Simulation summary

reaction Ti(CH3)2Cp2* → Ti(cyclo[CCHCHCHCH])(CH3)2(Cp)* + H* on Si-terminated C54-TiSi2(111) precovered with 8.8 Si per nm², 1.82 nm² of surface per periodic cell by rev-vdW-DF2 (remark: this method missed its lab check on clean surfaces' barriers; the search may have missed a lower arrangement of the layer) => energy of the transition state relative to the gas-phase reactant 0.16 eV
amorphous InGaZnO4 slab bearing 6.9 OH per square nanometer of surface, loss peak (mostly the O-H stretch of OH bonded to Ga) in the infrared difference spectrum (after less before, reacting groups only, field normal to the surface, 20 cm-1 line width) of the step O-Si(SiCl3)Cl2* + H2O → O-Si(SiCl3)Cl(OH)* + HCl (earlier: Si2Cl6 binds at O-H and loses Cl as HCl; SiCl3 = trichlorosilyl), cell covering 1.2 square nanometres by r²SCAN+rVV10 (remark: such values missed their lab check in r2SCAN+rVV10; one small patch, and a learned potential made the glass; the product may have lower forms) => harmonic wavenumber 3799 cm-1
SiO2(101) (α-cristobalite, 4.9 single silanols/nm²), reaction Mg-O-H* + Sn(NMe2)4 → Mg-O-Sn(NMe2)3* + HNMe2 (next cycle's ligand exchange; following O-H* + MgCp2 → O-Mg(C5H5)* + CpH and then O-Mg(C5H5)* + H2O → O-Mg(OH)* + CpH; the grafted Mg is bonded to two O and one OH of the surface), calculated in a cell of 1.63 square nanometers by RPBE//r²SCAN+rVV10 (remark: not checked against measurements; includes a rearrangement of the surface; the reference surface relaxed to a lower form; the starting fragment isn't quite the equation's) => adsorption energy before reaction (negative if bound) -0.20 eV
Si2N2O in Cmc21, Al on Si's site next to Al on Si's site, charge +1, spin 3/2, about C1 symmetry, nucleus: O with 2 Si at 1.61 to 1.65 Å, 4.16 Å from the atom with the most spin by DFT-HSE06 => isotropic ¹⁷O hyperfine coupling a -3.98 MHz, axial ¹⁷O hyperfine coupling b (A∥ = a + 2b) -1.91 MHz, quadrupole coupling eQVzz/h of ¹⁷O -5.09 MHz, field-gradient asymmetry η 0.28, net spin on the atom (in its Voronoi cell) 0.029 electrons, net s spin on the atom (in its PAW sphere) 0.002 electrons
Ru(0001) with no preadsorbed species, band of the C-O stretch of O bonded to C and Ru (the lower in wavenumber of 2 such; one mode per cell) at the reacting site before the step W(CO)5* → W(CO)4* + CO* (earlier: W(CO)6 dissociates at its bond to CO), cell covering 1.0 square nanometres by r²SCAN+rVV10 => mean length of the stretching bonds 1.226 Å, Cartesian force constant between the bond's two atoms (along the bond) 54.6 eV/Å²
initially bare Al(110), then modified (added Br: 4.4 per nm²), recoil ejection of AlBr from the surface, kick along the outward normal to the group AlBr as a whole with ligands that it shared with its neighbours, which has 7 Al-Al and 1 Br-Al bonds to the surface and whose Al lies 2.40 Å below the highest atom, 0.90 nm² cell at 0 K by r²SCAN+rVV10 on r²SCAN geometries (remark: the same calculation in r2SCAN missed its lab check on differences between elements' cohesive energies) => frozen-atom removal energy (to take neutral AlBr far away with every atom frozen) 2.96 eV
calcium- and hafnium-codoped wurtzite GaN, with 16.7% and 16.7% of cation sites occupied, respectively, (0001) film under 0% biaxial strain, one quasirandom Ga32Ca8Hf8N48 supercell, lowest of the unconstrained polarization-reversal paths found, 48 f.u. reversed by r²SCAN+rVV10 (remark: not checked against measurements) => switching barrier 81.1 meV per formula unit
gaseous FeI(CO)4, name: tetracarbonyliodoiron by binary-encounter-Bethe (BEB) theory on G0W0 levels//ωB97X-D3(BJ) (remark: not checked against measurements) => total electron-impact ionization cross section at 10 eV 0.529 Å², total electron-impact ionization cross section at 12 eV 1.72 Å², total electron-impact ionization cross section at 15 eV 3.35 Å², total electron-impact ionization cross section at 20 eV 6.61 Å², total electron-impact ionization cross section at 30 eV 12.6 Å², total electron-impact ionization cross section at 50 eV 18.1 Å²
otherwise H-passivated (111) surface of Si, band of the umbrella of BH3 bonded to Si (one mode per cell) at the reacting site after the step B2H6(g) → BH3* + BH3(g) (at two neighbouring top atoms (bare Si and bare Si)), cell covering 1.2 square nanometres by r²SCAN+rVV10 (remark: not checked against measurements; the product may have lower forms) => infrared intensity (per cell, field normal to the surface) 54 km/mol
amorphous GeS2, reaction Ge-S + H2S → Ge-SH + H-S of one molecule with one Ge-S bond, at one 2.15 Å bond picked for a low transition state, with the attacked Ge bonded to 3 S, and the leaving S to 2 Ge at an angle of 105° to the bond by r²SCAN on r²SCAN+rVV10 geometries (remark: barely checked against measurements; a learned potential made the glass; probably about 0.2 eV too low, to judge by coupled cluster on molecules; the attacked bond doesn't fully break) => transition-state energy (relative to the free gas and the empty glass) 0.01 eV, activation barrier (from the molecule's lowest state beside the bond) 0.82 eV
corundum (Al2O3), Y dopant on an Al site complexed with a Mg dopant on an Al site, charge 0, spin 1/2, about C1 symmetry, nucleus: Mg with 6 O at 1.90 to 2.30 Å, part of the defect, 2.3 Å from the atom with the most spin by r²SCAN on HSE06 geometries => quadrupole coupling eQVzz/h of ²⁵Mg 8.70 MHz, net spin on the atom (in its Voronoi cell) -0.001 electrons
bare Co(0001) facet, reaction MoF6 → MoF5* + F* (dissociative adsorption), cell cross-section 0.84 nm² parallel to the surface by rev-vdW-DF2//r²SCAN+rVV10 (remark: r2SCAN+rVV10 missed its lab check on barriers; a higher saddle may lie on the way; the saddle covers only a later part of the step; the saddle covers only part of the step) => reverse barrier 0.28 eV
bixbyite In2O3 in Ia-3, Br on O's site, net spin 0 μB at charge +3 and 1 μB at charge +2 by HISS (remark: a lower electronic state was found; such values missed their lab check) => relaxation energy (charge +3, from the geometry of charge +2) 2.16 eV, Huang Rhys factor (charge +3, from the geometry of charge +2) 55, effective phonon energy (charge +3, along the +3/+2 configuration coordinate) 37 meV, relaxation energy (charge +2, from the geometry of charge +3) 2.34 eV, Huang Rhys factor (charge +2, from the geometry of charge +3) 100, effective phonon energy (charge +2, along the +3/+2 configuration coordinate) 22 meV
monoclinic HfO2 in P21/c, Sn on Hf's site next to interstitial Cu, charge +3 by DFT-r2SCAN => Bader charge of O (one atom 3.6 Å from the defect's centre) -1.17 e, Bader charge of O (one atom 3.7 Å from the defect's centre) -1.33 e, Bader charge of Hf (one atom 3.8 Å from the defect's centre) 2.61 e, Bader charge of O (one atom 4.1 Å from the defect's centre) -1.34 e
Nb3Al in Pm-3n, free-standing 0.49 nm thick (111) film, 7 atomic layers, both faces Al-terminated, 300 K, current along [10-1] by PBEsol on rescaled r²SCAN geometries (remark: not checked against measurements; very sensitive to the Fermi level) => ballistic conductance per width 2.75 G₀/nm, ballistic conductance per cross-sectional area 0.440 ×10¹⁵ S/m², ratio to the bulk's ballistic conductance per area 0.443, ratio to the bulk's conductivity (at the same constant relaxation time) 0.388
In-Ga-Zn oxide (amorphous, 3:2:1 metal atomic ratio), In atom (neighbours O at 2.03, 2.07, 2.20 and 2.21 Å; H at 1.86 Å; nearest metal Ga at 3.10 Å; 1.86 Å from the defect) at interstitial H (charge -1; as H on metal; nearest metals In at 1.9 Å, In at 2.2 Å, In at 2.7 Å, In at 2.8 Å and Ga at 2.9 Å) by HSE06 on r²SCAN geometries (remark: such values missed their lab check, which had only other elements; a learned potential made the glass; usually not the lowest form at this charge; the sign means little, as η is near 1) => quadrupole coupling C_Q of ¹¹⁵In 248 MHz, field-gradient asymmetry η 0.99